Calculated properties

Within r2SCAN+rVV10, KWO2N (space group Pbcm, #57) is found to have a mean atomic volume of 16.8 Å³/atom.

LuInGa2 (space group P4/mmm, #123) was studied in r²SCAN, where its formation energy equals -0.45 eV atom⁻¹.

Within r2SCAN+rVV10, Ba5SrC12O12N12 (space group R32, #155) is found to have a formation energy of -1.41 eV atom⁻¹.

Within r²SCAN, V2H (divanadium hydride) (space group I41/amd, #141) is found to have a mean atomic volume of 9.5 Å³/atom.